Computed values

monoclinic sodium hexafluoroaluminate | r2SCAN | average Bader volume of Na 8.0 Å³ | average Bader volume of Al 3.0 Å³ | average Bader volume of F 14.7 Å³
Sc3Au2In3 [P-62m] | r2SCAN | average Bader volume of Sc 11.7 Å³ | average Bader volume of Au 27.4 Å³ | average Bader volume of In 26.3 Å³
Ba2Al2S5 [C2/c] | r2SCAN+rVV10 | average Bader volume of Ba 26.9 Å³ | average Bader volume of Al 5.0 Å³ | average Bader volume of S 33.3 Å³
Hf2TiNi4As4 [Pm] | r2SCAN | average Bader volume of Hf 13.3 Å³ | average Bader volume of Ti 10.4 Å³ | average Bader volume of Ni 12.8 Å³ | average Bader volume of As 20.3 Å³
HfMn3 [P3m1] | r2SCAN | average Bader volume of Hf 15.6 Å³ | average Bader volume of Mn 15.5 Å³
ordered RhGe0.25Si0.75 [Pm] | r2SCAN | average Bader volume of Rh 16.5 Å³ | average Bader volume of Ge 13.0 Å³ | average Bader volume of Si 11.0 Å³
Cu9O2(PO4)4(OH)2 [P-1] | r2SCAN+U | average Bader volume of Cu 10.6 Å³ | average Bader volume of H 1.5 Å³ | average Bader volume of P 2.7 Å³ | average Bader volume of O 13.3 Å³
Sc5SbSe5 [C2/m] | r2SCAN | average Bader volume of Sc 11.3 Å³ | average Bader volume of Sb 35.1 Å³ | average Bader volume of Se 32.2 Å³
Pd7Cu4Zn [P-3m1] | r2SCAN | average Bader volume of Pd 15.6 Å³ | average Bader volume of Cu 11.1 Å³ | average Bader volume of Zn 10.6 Å³
Ni5Ga2Al [I4/mmm] | r2SCAN | average Bader volume of Ni 12.6 Å³ | average Bader volume of Ga 11.4 Å³ | average Bader volume of Al 5.7 Å³
Ca2Au2Hg3 [Cmmm] | r2SCAN | average Bader volume of Ca 14.1 Å³ | average Bader volume of Au 28.3 Å³ | average Bader volume of Hg 28.5 Å³
InSbSe [Cm] | r2SCAN+rVV10 | average Bader volume of In 22.0 Å³ | average Bader volume of Sb 33.1 Å³ | average Bader volume of Se 33.3 Å³
Hg2O(NO3) [P21/c] | r2SCAN+rVV10 | average Bader volume of Hg 22.2 Å³ | average Bader volume of N 5.3 Å³ | average Bader volume of O 13.2 Å³
Ba2SrAg6 [P6/mmm] | r2SCAN | average Bader volume of Ba 28.4 Å³ | average Bader volume of Sr 21.9 Å³ | average Bader volume of Ag 30.1 Å³
Sr9Sn3O2 [P-3m1] | r2SCAN | average Bader volume of Sr 22.0 Å³ | average Bader volume of Sn 61.2 Å³ | average Bader volume of O 17.0 Å³
Y2SnGe2 [P4/mbm] | r2SCAN | average Bader volume of Y 16.8 Å³ | average Bader volume of Sn 30.1 Å³ | average Bader volume of Ge 26.2 Å³